Calculated properties

| Formula | System | Theory | Remark | ²⁹Si isotropic hf coupling (Axx + Ayy + Azz)/3 [MHz] | b(²⁹Si) (A∥ = a + 2b) [MHz] |
|---|---|---|---|---|---|
| Si | Mo_Si, charge -1, spin 1/2, about D2d symmetry, nucleus: Si with 4 Si at 2.36 Å, 6.67 Å from the atom with the most spin, mean of 8 alike | PBEsol on HSE06 geometries | the isotropic part lacks core polarization | 2.03 | 0.04 |